Compound & Symmetry & System & Functional & Result \\
\hline
Mg2ZnO3 & Cmc2_1, #36 & N_O, Wyckoff site 4a, x = 0, y = 0.33, z = 0.89 & r²SCAN with HSE06 band edges & number of unpaired electrons in the +1 charge state 2; number of unpaired electrons in the 0 charge state 1; number of unpaired electrons in the -1 charge state 0.00 \\
spinel MgSc2S4 & - & Cl_S, in the growth environment that most promotes this defect & r²SCAN with HSE06 band edges & formation energy in the +1 charge state with the Fermi level at the valence band maximum -1.69 eV; formation energy in the 0 charge state with the Fermi level at the valence band maximum 0.90 eV \\